1. InPt₂SbSr (010) (space group P2₁/m), 6.8 Å thick: r2SCAN meta-GGA γ_surf 0.89 J/m²
2. Te₈TiZr₃ (space group R3̄m), two-dimensional (2D) nanosheet, 3-layer slab: r2SCAN+SOC work function 4.98 eV
3. BFe₆Ga₂ (space group P31m), neutral v_Ga center, 27-atom simulation cell, with respect to the elemental phases: r2SCAN meta-GGA formation enthalpy 1.93 eV
4. AuCaScTe₃ (010) (space group P2₁/m), 10.3 Å thick: PET-MAD-S 1.6 (machine-learned potential) γ_surf 0.58 J/m²
5. AsCo₂LaN (100) (space group Cmcm), 5.6 Å thick: r2SCAN meta-GGA γ_surf 1.62 J/m²
6. IMo₃Se₃ (space group R3̄), neutral v_Mo center, calculated in a cell of 28 atoms: BEEF-vdW DOS within ~0.4 eV of E_F 0.457 states/eV per atom
7. Fe₅NiPd₃Pt (110) (space group P4mm), 7.5 Å thick: HSE06 hybrid DFT DOS within ~0.2 eV of E_F 0.316 states/eV per atom, degree of spin polarisation around E_F -14.30 %, maximum spin magnetic moment on a single atom 3.584 μB
8. BaHIS (space group P6₃mc), neutral v_H center, 32-atom simulation cell, with respect to the elemental phases: DFT (PBEsol) formation enthalpy 1.72 eV
9. Cs₂KRbSe₅Te (space group Cm): SCAN m_e* 0.55 m0
10. CoMnS3 (space group P21/m), (100) surface, 11.3 Å film: HISS DOS within ~0.2 eV of E_F 0.126 states/eV per atom, degree of spin polarisation around E_F 100 %, maximum spin magnetic moment on a single atom 3.680 μB
11. AgO₂Sr (space group P4/mmm), neutral v_Sr center, 32-atom simulation cell, with respect to the elemental phases: r2SCAN+D3(BJ)-ATM formation enthalpy 7.61 eV
12. AsBa₃ (space group R3̄m): DFT (PBEsol) DOS within ~0.2 eV of E_F 1.240 states/eV per atom, average band velocity magnitude at E_F 1.924 10⁵ m/s, second-order elastic constant C11 28.31 GPa, second-order elastic constant C12 10.21 GPa, second-order elastic constant C13 7.16 GPa, second-order elastic constant C33 24.71 GPa
13. Ta2Nb3 (space group Fmmm): r2SCAN meta-GGA lattice constant a 4.681 Å, b 4.669 Å, lattice parameter c 16.51 Å, calculated density 11.79 g/cm3, mean NN distance 2.852 Å, average distance d_avg from Nb to the 8 nearest atoms 2.860 Å
14. YAgAl (space group P-6m2), (11-20) surface, 6.9 Å film: HSE06 hybrid DFT (remark: doubtful: it includes the strain energy of another functional's geometry) γ_surf 1.31 J/m²
15. AsTe₃Y₄ (space group Cmmm), Ga_As center, on 1 of 4 sublattice sites: HSEsol DOS within ~0.4 eV of E_F 0.341 states/eV per atom
16. Co₃NRh (space group Pm3̄m), O_N center, on 1 of 8 sublattice sites: PBEsol+DMFT largest lasting magnetic moment of any d shell in the paramagnetic regime 0.904 μB, maximum instantaneous local moment of a d shell 1.656 μB